DFT results

Crystal; Space group; System; Functional; Remark; Result; expt.
trigonal TiRbCsF6; P3m1; -; GGA-PBEsol; -; "c33 29.18 GPa; c44 9.48 GPa; Hill-averaged Poisson ratio 0.301; longitudinal wave velocity of the polycrystalline aggregate 3.031 km/s; speed of sound (shear waves, polycrystal) 1.618 km/s; Debye temperature ΘD from the average sound velocity 208.2 K"; -
zinc-blende GaP; F-43m; (110) surface, 9.6 Å film; rSCAN; -; surface energy 0.91 J m⁻²; surface energy 1.9 J/m² (zinc-blende, (110) face)
(010)-oriented orthorhombic Ni2GeSi surface; Pmc2_1; 16.9 Å film; GGA-PBE; -; density of states within about 0.2 eV of the Fermi energy 0.436 states/eV per atom; -
RbCd4As3; R-3m; -; r²SCAN; doubtful; density of states within about 0.2 eV of the Fermi energy 0.020 states/eV per atom; -
(110)-oriented tetragonal RhVHf2 surface; P4/mmm; 6.8 Å film; r²SCAN; doubtful: it includes the strain energy of another functional's geometry; surface energy 2.23 J m⁻²; -
monoclinic Ge2Si5; Cm; neutral germanium monovacancy (site 4 of 4), 42-atom cell; GGA-PBEsol; -; "average outward displacement of the defect's nearest neighbors -0.394 angstrom; max. displacement of host atoms 0.690 angstrom"; -
W3MoSe8; Pmm2; Te substituting for Se (site 2 of 4), 1 in 16; PBE+D3(BJ); -; "lattice parameter a 3.289 angstrom; cell parameter along the b axis 12.85 angstrom; lattice parameter c 5.698 angstrom; mean dopant-site bond length (CN = 3) 2.701 angstrom; ΔV_atom/V_atom 1.508 %"; -
rhombohedral GeSb2SeTe3; R3m; -; rev-vdW-DF2; -; "lattice parameter a 4.223 angstrom; lattice parameter c 40.69 angstrom; crystallographic density Dx 6.166 g cm⁻³; mean nearest-neighbour distance 2.955 angstrom; average interlayer distance d 13.56 angstrom"; -
HfNbO4; I41/a; -; r²SCAN; doubtful; density of states within about 0.4 eV of the Fermi energy 0.604 states/eV per atom; -
tetragonal Al3As2Sb; I-4m2; neutral aluminum-on-antimony antisite, 30-atom cell; GGA-PBEsol; -; "total magnetization of the cell 1.999 Bohr magnetons; highest spin magnetic moment among all atomic sites 0.141 Bohr magnetons"; -
rhombohedral Al2YLaO6; R32; neutral lanthanum-on-yttrium antisite, 40-atom cell, from the pure elements; GGA-PBE; -; energy of formation -0.06 eV; -
(110)-oriented α-potassium borohydride surface; F-43m; 11.9 Å film; GGA-PBE; -; "geometric slab thickness excluding atomic radii 11.37 angstrom; shortest interatomic distance d_min 1.228 angstrom"; -